Computed values

| Crystal | Space group | System | Theory | Remark | Result |
|---|---|---|---|---|---|
| ScGaN2 | P3m1 | - | hybrid DFT (HSE06) | - | calculated band-gap energy 3.48 eV |
| CsRbF2 | P4/mmm | - | HSE06@PBE | - | calculated band-gap energy 7.23 eV |
| InAl2As3 | P3m1 | - | PET-OMat-S (machine-learned potential) | - | κl,avg (300 K) 19.56 W/(m·K); in-plane (⊥ c) lattice thermal conductivity at room temperature 23.19 W/(m·K); lattice contribution to the c-axis thermal conductivity at room temperature 12.30 W/(m·K); lattice thermal conductivity (κxx + κyy + κzz)/3 at room temperature with one isotope per element 19.58 W/(m·K) |
| WRu2Al | Fm-3m | - | DFT (PBEsol) | - | D(E) averaged from about 0.2 eV below to about 0.2 eV above EF 0.980 states/eV per atom; average Fermi velocity 2.584 10⁵ m/s; G_VRH 57.95 GPa; Young's modulus (Voigt–Reuss–Hill average) 162.6 GPa; elastic stiffness coefficient c11 299.4 GPa; elastic stiffness coefficient c12 267.5 GPa |
| TiSi2 | I4/mmm | - | DFT (PBEsol) | - | D(E) averaged from about 0.2 eV below to about 0.2 eV above EF 0.767 states/eV per atom; average Fermi velocity 4.337 10⁵ m/s; energy per atom referenced to the Fddd structure 197.4 meV/atom |
| ZrAl3 | Pm-3m | lattice parameters set to ZrIr3 values | PET-OMAD-S (machine-learned potential) | - | lowest optical-branch frequency at the BZ center (negative for an imaginary mode) 246.2 cm⁻¹ |
| alpha-Pt2Si | - | biaxially strained by -1.5% in the (001) plane | revPBE | - | lowest optical-branch frequency at the BZ center (negative for an imaginary mode) 119.3 cm⁻¹ |
| GaAl2SbAs2 | I-4m2 | - | DFT (PBEsol) | without LO-TO splitting | maximum zone-center phonon frequency (no LO-TO splitting) 365 cm⁻¹ |